Computed values

Crystal, Case, Method, Remark, Result
scandium-doped wurtzite AlN (37.5% of cation sites), "fully relaxed, single Al30Sc18N48 SQS, single domain", HSE, -, elastic constant C11 307 GPa; elastic constant C12 148 GPa; elastic constant C13 137 GPa; elastic constant C33 191 GPa; elastic constant C44 103 GPa
"a single Ir adatom at an A step (with a square microfacet), with In in every second site of its edge, of Ir(111)", -, GGA-PBEsol, "the same calculation in r2SCAN+rVV10 missed its lab check on barriers; the adatom is metastable, as it's lower once it enters or rearranges the surface; the added element's arrangement is assumed", "hopping barrier on the upper terrace 0.470 eV; hopping barrier along the step's foot 1.269 eV; barrier for descending the step by a hop, from its upper edge 1.159 eV; Ehrlich-Schwoebel barrier by a hop (descent saddle less terrace saddle) 0.544 eV; barrier for descending the step by exchange, from its upper edge 0.159 eV; Ehrlich-Schwoebel barrier by exchange (descent saddle less terrace saddle) -0.455 eV"
gas-phase reaction SnH3(NHtBu) → SnH2 + tBuNH2, -, PBE0-D3(BJ), -, magnitude of the transition state's imaginary frequency 1370 cm-1; Sn-H distance in the transition state (breaking bond) 1.784 Å; Sn-N distance in the transition state (breaking bond) 2.170 Å; N-H distance in the transition state (forming bond) 1.594 Å
In-Ga-O in the amorphous phase (In:Ga at. ratio 1:2), "Ga atom (neighbours O at 1.77, 1.87, 1.90 and 1.97 Å; nearest metal Ga at 2.65 Å; 4.18 Å from the defect) at an O vacancy (charge +1; the missing O was bonded to 2 In and 2 Ga; nearest metals Ga at 1.8 Å, In at 2.1 Å, In at 2.2 Å, Ga at 2.5 Å and Ga at 3.8 Å)", HSE06 on r²SCAN geometries, a learned potential made the glass; this form is never the stable one in HSE06, net s spin on the atom (in its PAW sphere) 0.002 electrons; net p spin on the atom (in its PAW sphere) 0.003 electrons; net d spin on the atom (in its PAW sphere) 0.001 electrons
amorphous InGaZnO_x (In/Ga/Zn molar ratio 2/2/1), "O atom (bonded to 2 In, 1 Ga and 1 Zn at 1.83 to 2.44 Å), defect-free quenched configuration #1", r²SCAN with semicore states, such values missed their lab check; a learned potential made the glass, quadrupole coupling C_Q of ¹⁷O 2.90 MHz
polar orthorhombic (Pca21) ZrO2 with Y on 6.25% of the cation sites and Nb on 6.25% of the cation sites, "Zr28Y2Nb2O64 SQS supercell, one configuration, matched to the polar phase's (001) plane at 0% biaxial strain, own lowest-energy orientation", r²SCAN, not checked against measurements, energy relative to the polar Pca21 film 0.0 meV per formula unit
polar orthorhombic (Pca21) ZrO2 with uncompensated vacancies on 3.12% of the O sites, "(001) film at +2% biaxial strain, Zr32O62 cell, single domain, axis 1 the long one and 3 along the polarization as counted from fluorite", r²SCAN+rVV10, not checked against measurements, "piezoelectric constant d33,f of a clamped film (along its normal) -8.72 pm/V"
amorphous Ga-Zn oxide (Ga:Zn = 1:5), "O atom (bonded to 1 Ga and 3 Zn; 3.77 Å from the defect) at interstitial H (charge -1; as a hydroxyl; nearest metals Ga at 2.4 Å, Zn at 2.5 Å, Zn at 2.5 Å, Zn at 2.6 Å and Zn at 3.0 Å)", LAK on r²SCAN geometries, "such values missed their lab check; a learned potential made the glass; it may ionize in a larger cell; metals trap two of the electrons, and in HSE06 such forms are almost never as stable as charge +1; includes a lasting rearrangement of the glass", quadrupole coupling C_Q of ¹⁷O 1.63 MHz
180° domain wall on the (11-20) plane in wurtzite Al0.833Ga0.167N, "armchair-type inversion domain boundary, one disorder realization with 240 sites", r²SCAN+rVV10, -, mean bond length of Al (inside a domain) 1.890 Å; mean bond length of Ga (inside a domain) 1.940 Å; mean bond length of Al (at the wall) 1.883 Å; mean bond length of Ga (at the wall) 1.934 Å
gas-phase DEA reaction AlClBr2 + e⁻ → AlBr2 + Cl⁻, -, PBE0-D3(BJ)//ωB97X-D3(BJ), not checked against measurements, thermochemical threshold energy at 0 K 1.22 eV
"loss of one B atom from adsorbed BBB to the surface, forming B2* and B*, on Si-terminated WSi2(112) in the tetragonal phase", -, harmonic transition-state theory on r²SCAN+rVV10//rev-vdW-DF2, "the same calculation in rev-vdW-DF2 missed its lab check on barriers; the surface itself rearranges; a lower path, on which other bonds change too, may exist; only an estimate, as no saddle converged", log10 of the forward rate constant in s⁻¹ (200 °C) 0.3; log10 of the forward rate constant in s⁻¹ (300 °C) 2.5; log10 of the forward rate constant in s⁻¹ (400 °C) 4.0
4H-carborundum, "magnesium–hydrogen complex (Mg_Si–H_i), 4H polytype, charge 0, spin 1/2, on the quasi-cubic site of Si, about C1 symmetry, nucleus: Mg with 1 H at 1.75 Å and 5 C at 2.00 to 2.60 Å, part of the defect, 2.07 Å from the atom with the most spin", DD-PBE0 on HSE06 geometries, "rough, as it's sensitive to the k-mesh; the isotropic part lacks core polarization", isotropic ²⁵Mg hyperfine coupling a 6.52 MHz; axial ²⁵Mg hyperfine coupling b (A∥ = a + 2b) -3.77 MHz
amorphous InGaZnO4 with 6.9 OH/nm², "reaction C3H9OSi* + H* → C3H10OSi at a full inhibitor layer of (dimethylamino)trimethylsilane (bound by SiMe3(NMe2) + H* → SiC3H9* + C2H7N; 3.4 per nm²), supercell area of 1.16 nm²", r²SCAN+rVV10, this method missed its lab check on layers' densities and losses; one patch of a glass that a learned potential made; the saddle may be that of another motion; the slab has a lower form, activation barrier 1.59 eV
ionizing electron–Ga(GeH3)Cl2 collision producing GaCl2 + GeH3⁺ + 2e in the gas phase, -, r²SCAN-D4//ωB97X-D3(BJ), not checked against measurements, thermochemical threshold energy at 0 K 10.86 eV
gas-phase dissociative ionization e⁻ + InEt → In⁺ + C2H5 + 2 e⁻, -, ωB97M-V//ωB97X-D3(BJ), not checked against measurements, thermochemical threshold energy at 0 K 7.69 eV
"tetragonal Sr:HfO2 (space group P42/nmc) with 6.25% Sr on the cation sublattice, 3.12% compensating vacancies on the O sublattice and sequential dopant filling of adjacent cation layers perpendicular to the polar phase's c axis", Hf30Sr2O62 cell at its equilibrium lattice parameters, r²SCAN, "not checked against measurements; the tetragonal cell is distorted, and is tetragonal only on average", shortest edge of the pseudocubic cell 5.111 Å; middle edge of the pseudocubic cell 5.121 Å; longest edge of the pseudocubic cell 5.168 Å
"SiMe4 adsorbed on hydroxylated monoclinic HfO2(-111), with 2.3 terminal OH, 2.3 bridging OH and 2.3 H2O per nm²", "molecular adsorption, coverage 0.76 nm⁻²", r²SCAN+rVV10, -, deformation energy of the surface 0.05 eV; deformation energy of the adsorbate 0.03 eV; interaction energy of the deformed adsorbate and surface -0.63 eV; nonlocal dispersion term of the adsorption energy -0.36 eV
CH3C(CH2)CH3 adsorbed on Al/Ni-terminated NiAl(110), -, rev-vdW-DF2, this method missed its lab check, adsorption energy (negative if bound) -0.49 eV; formation energy (against CH4(g) and H2(g)) 2.80 eV
gaseous Mo(CO)(PF3)⁻, "doublet, anion of: carbonyl(trifluorophosphine)molybdenum", ωB97X-D3(BJ), -, Hirshfeld charge on the Mo atom -0.12 e; Hirshfeld charge on the carbonyl ligand -0.45 e; Hirshfeld charge on the trifluorophosphine ligand -0.43 e; Hirshfeld spin population on the Mo atom 1.04; Hirshfeld spin population on the carbonyl ligand -0.04; Hirshfeld spin population on the trifluorophosphine ligand 0.00
HF2⁻ attack on cluster-modeled low-k organosilicate (SiF3-CH3) in water with Si-C bond rupture, "no further explicit waters, etchant at 1 mol/L, associative path", LC-ωPBE-D3(BJ)/SMD//B3LYP-D4, "this method missed its lab check; with so few waters the separated reactants lie too high, so the etchant seems too reactive", "Gibbs energy barrier at 25 °C (largest rise from the reactants or any minimum reached first) 113.4 kJ/mol; log10 of the Eyring rate per bond in s⁻¹ (25 °C, 1 mol/L of etchant) -7.1"
Ti in place of one Mo atom in the top plane of the stepped Mo(321) surface, -, rev-vdW-DF2, -, height of Ti above the clean surface's top atoms 0.09 Å; displacement of Ti from the lattice site 0.09 Å; distance from Ti to the nearest Mo 2.62 Å; Bader charge of Ti 0.79 e; largest displacement of a host atom 0.03 Å
"Si(100)-(2×1), with one Cl on each dimer atom", "etch step (*Si)SiCl3 + Cl(g) → *Si• + SiCl4(g) (Cl• breaking the last Si-Si back bond; once the site has reacted with 2 Cl2; Ge in place of one of the site's Si neighbours), 1.18 nm² cell", HSE06-D3(BJ)//r²SCAN+rVV10, this method missed its lab check on barriers; a lower path may exist; includes the strain of a crowded layer; semilocal DFT tends to lower or remove radicals' barriers; without the halogen atom's spin-orbit coupling, transition-state energy (relative to the separated reactants) 0.35 eV
bare Au(111), "ordered monolayer of the phosphonic acid C8H19O3P (R-PO(OH)2 → RPO3* + H2, R = octyl), 3.43 molecules per nm², 1 per cell", rev-vdW-DF2, without the herringbone reconstruction, number of gauche bonds in the tails 0 per cell; mean number of bonds to the surface 3 per molecule; mean bond length from the molecule's O to the surface's Au 2.17 Å
AlF3 adsorbed on the Al-terminated Al3Ti(110) surface, -, detailed balance with unit sticking on r²SCAN+rVV10//rev-vdW-DF2, the same calculation in rev-vdW-DF2 missed its lab check on binding energies, log10 of the desorption rate constant in s⁻¹ (200 °C) -8.3; log10 of the desorption rate constant in s⁻¹ (300 °C) -4.0; log10 of the desorption rate constant in s⁻¹ (400 °C) -1.0